Computed values

| Crystal | Symmetry | Functional | Stiffness matrix element C44 [GPa] | Stiffness matrix element C55 [GPa] | Stiffness matrix element C66 [GPa] |
|---|---|---|---|---|---|
| Pd5Sb | Cmmm | r²SCAN | 76.7 | 40.8 | 67.7 |